{"formula": "Pt6Ag2B", "sg": "Fm-3m", "xc": "PET-MAD-S 1.6 (machine-learned potential)", "bulk elastic modulus [GPa]": 185}
{"formula": "Sr2BN2I", "sg": "No. 166", "xc": "r2SCAN", "formation energy from the elements [eV/atom]": -1.55}